Simulation summary

HSE06 gives Ta3C2N (Ama2) (remark: doubtful: it includes the strain energy of another functional's geometry) an energy of mixing from TaN and TaC in the P-62m structure of -39.60 meV/atom.

PET-MAD-S 1.6 (machine-learned potential) gives trigonal TiMo2RuN4 (titanium molybdenum ruthenium nitride) (P-3m1) (remark: doubtful: the cell is unstable against strain in DFT) a shear modulus (Hill average) of 132.4 GPa, a Young's modulus (Hill average) of 340.4 GPa, an elastic constant C11 of 400.0 GPa, an elastic constant C12 of 179.4 GPa, an elastic constant C13 of 186.3 GPa and an elastic constant C33 of 491.8 GPa.

r2SCAN+D3(BJ) gives a neutral Ta vacancy in Ta2WVS8 (Imm2) (24-atom cell) a density of states within about 0.4 eV of the Fermi level of 0.475 states/eV per atom.

HSE06 gives tetragonal Ag-Cu-Al compound Ag3CuAl3(110) (I4mm) (4.2 Å film) (remark: doubtful) a density of states within about 0.2 eV of the Fermi level of 0.241 states/eV per atom.

GAM gives V(As) (q = 0) (next to 3 Ga and 1 In) in triclinic InGaAsSb (P1) (32-atom cell, from the pure elements) (remark: doubtful: it includes the strain energy of another functional's geometry) a formation energy of 1.95 eV.

PBEsol gives tetragonal Hf-Ti-Al compound HfTi2Al4 (I4/mmm) a bulk modulus of 119 GPa.

PBEsol predicts that Sn(In) (4-fold site) in monoclinic Sr-Pd-In compound Sr2Pd2In3 (C2/m) (1 in 12) has a density of states within about 0.4 eV of the Fermi level of 0.495 states/eV per atom.

PBEsol gives Pd(Ni) (11-fold site) in hexagonal Ni-Sn compound Ni2Sn (P63/mmc) (1 in 24) a substitution energy of -0.09 eV.